DFT results

compound, symmetry, case, functional, remark, result
carbon, Fd-3m, "B–vacancy pair (B_C–Va_C), total magnetic moment 1 μB for q = -2 and 0 μB for q = -3", DD-r2SCAN, the pair isn't bound at some charges; an unsure charge correction; such values missed their lab check, "E_rel (q = -2, from the q = -3 geometry) 0.21 eV; Huang-Rhys parameter for charge state -2, from the relaxed geometry of charge state -3 3.1; effective phonon energy ħΩ in charge state -2, along the -2/-3 configuration coordinate 67 meV; E_rel (q = -3, from the q = -2 geometry) 0.18 eV; Huang-Rhys parameter for charge state -3, from the relaxed geometry of charge state -2 2.9; effective phonon energy ħΩ in charge state -3, along the -2/-3 configuration coordinate 60 meV"
orthorhombic antimony(III) selenide, -, "Cr-for-Sb substitution, 4c Wyckoff site, 5 Se neighbors, mean distance 2.84 Å", r2SCAN+rVV10, this charge state isn't settled, nearest-neighbor Cr-Se distance (charge state 0) 2.42 Å; displacement of Cr from the lattice site in charge state 0 0.41 Å; nearest-neighbor Cr-Se distance (charge state -1) 2.60 Å; displacement of Cr from the lattice site in charge state -1 0.38 Å
amorphous InGaZnO4 with 6.9 OH per nm², -, "band of the Al-O stretch of O bonded to Al, C and Ga (mixed with the skeletal bend at O bonded to Al, C and Ga; one mode per cell) at the reacting site after the step O-AlMe(OiPr)* + H2O → O-Al(OH)(OiPr)* + CH4 (earlier: AlMe2(OiPr) monomer binds at O-H and loses Me as CH4), 1.2 nm² cell", GGA-PBEsol, "not checked against measurements; one small patch, and a learned potential made the glass; the product may have lower forms", surface-normal component of the infrared intensity per cell 3.5 km/mol
atomic N on the Ru(10-10) surface, -, "the most weakly bound atom of an adsorbed layer of 4.3 N atoms/nm² (3 per cell), with the others left on the surface, most stable site", rev-vdW-DF2, -, "wavenumber ν̃ of the lowest of three localised nitrogen vibrations in a static lattice 393 cm^-1; N local vibrational mode (LVM) frequency, middle of three, host frozen 455 cm^-1; ν_max(N) (highest of 3 modes, fixed host) 570 cm^-1"
hydrogen interstitial (H_i) in amorphous In-Hf oxide with In:Hf = 5:1, -, site-averaged value, DD-PBE0 + transition-state theory with r2SCAN prefactors, a learned potential made the glass; not checked against measurements, "common logarithm of the proton jump frequency in s⁻¹ from one O to another over the lowest barrier, charge state +1, at 100 °C 4.7; common logarithm of the proton jump frequency in s⁻¹ from one O to another over the lowest barrier, charge state +1, at 250 °C 7.0; common logarithm of the proton jump frequency in s⁻¹ from one O to another over the lowest barrier, charge state +1, at 400 °C 8.3"
baddeleyite (zirconium oxide), -, "Nb-vacancy pair (Nb_Zr–Va_O), charge -2, spin 1/2, on the O site with 4 Zr at a mean 2.21 Å, about C1 symmetry, nucleus: Zr with 7 O at 2.05 to 2.28 Å, 3.47 Å from the atom with the most spin", DD-PBE0 on HSE06 geometries, not checked against measurements, ⁹¹Zr quadrupole coupling constant C_Q -17.5 MHz
amorphous In-Ga-Zn oxide (In:Ga:Zn = 3:2:1), -, "O atom (bonded to 2 In, 1 Ga and 1 Zn; 3.51 Å from the defect) at an O vacancy holding one H (charge -1; as H on metal; the missing O was bonded to 1 In and 2 Ga; nearest metals Ga at 1.8 Å, In at 2.4 Å, Ga at 2.8 Å, In at 3.4 Å and Ga at 3.5 Å)", HSE06 on r2SCAN geometries, "such values missed their lab check; a learned potential made the glass; it may ionize in a larger cell; metals trap two of the electrons, and in HSE06 such forms are almost never as stable as charge +1", C_Q(¹⁷O) 2.60 MHz
bilayer of GaSe-type GaInSe2 (Se-In-Ga-Se from the bottom) on SnSe2 in AbC BaaB stacking, -, "stacking order: bottom → top, anions: uppercase, in-plane lattices: strained to match", rev-vdW-DF2, not checked against measurements, valence band edge E_v relative to the vacuum above the top surface -5.837 eV; CB edge position vs. top vacuum level -5.305 eV
"monoclinic HfO2(001) after fluorination, with 7.6 F atoms/nm² in bridge sites", -, "surface Hf atom (bonded to 4 O and 2 F, and to F of the adsorbate; 0.9 Å below the adsorbate-free surface's top heavy atom) beside reacted MoF6 (split into F5Mo (on Hf and O) and F (on Hf)), surface coverage 0.95 nm⁻²", r2SCAN ΔSCF on r2SCAN+rVV10 geometries, "its lab check passed, but had no case like this; one of several forms of this termination; the surface is metastable, as it has a lower form; its calibration, in a metal, may not carry over; other products may be lower; less sure for a transition metal in a compound", "Hf 4f7/2 core ionization energy (relative to the vacuum level of the surface with no adsorbate, calibrated using one experimental peak) 23.31 eV"
activated complex in the gas-phase protolytic reaction between Al(CH3)2Cl and H2O2 that yields Al(CH3)(OOH)Cl and CH4, -, S = 0 pathway, ωB97X-D3(BJ), -, breaking Al–C bond length 2.10 Å; Mayer bond order for the Al-C bond being cleaved 0.71; breaking H–O bond length 1.19 Å; Mayer bond order for the H-O bond being cleaved 0.49; bond-forming Al···O distance 1.93 Å; MBO of the forming Al–O bond 0.58
amorphous In-Ga-Zn oxide (In:Ga:Zn = 2:1:3), -, "O atom (bonded to 2 Ga and 1 Zn; 3.09 Å from the defect) at an O vacancy (charge 0; the missing O was bonded to 2 In and 2 Zn; nearest metals In at 1.3 Å, Zn at 2.1 Å, In at 2.4 Å, Zn at 3.1 Å and Zn at 3.1 Å)", r²SCAN, not checked against measurements; a learned potential made the glass; with the core hole its sign may differ, "ΔE_B(O 1s, initial state) with respect to the pristine-film O average 0.38 eV; initial-state contribution to the O 1s binding energy shift, referenced to the same atom with no defect present 0.20 eV"
single In adatom at a densely packed step edge of Ag(100), -, -, r2SCAN+rVV10, -, energy at the lower step edge relative to the terrace -0.313 eV
[GeF2(OH)]⁻(aq), -, "trig. pyramidal, 2S + 1 = 1", B3LYP-D4/C-PCM with no outer waters, -, shortest Ge–F bond length 1.881 Å; max. Ge-F bond distance 1.889 Å; Ge–O(hydroxo) bond length 1.888 Å
an O vacancy with added H near the interface of amorphous ZrO2 on amorphous SiO2, -, 0.3 Å into the amorphous ZrO2 from interface 1, HISS, one site in one model; a metastable level in HSE06; the passivant doesn't stay bonded at the defect; includes a wider rearrangement of the stack; the same calculation in HSE06 missed its lab check, "ε(+2/+1) − E_VBM, a-ZrO2 1.27 eV"
diffusion of the pair of substitutional Zr and a vacancy on Si sites along the (211) twin boundary in C11b WSi2, -, -, r²SCAN, not checked against measurements, "E_m along [1-20] 3.93 eV; E_m along [21-5] 3.93 eV; migration barrier along the easiest direction, referenced to bulk 2.17 eV"
clean Ir(111), -, "ordered monolayer of the phosphonic acid C7H9O3P (R-PO(OH)2 → RPO3H* + ½ H2, R = benzyl), 5.24 molecules per square nanometre, with 2 in the computational cell", rev-vdW-DF2, not checked against measurements, work function of the surface without the monolayer 5.78 eV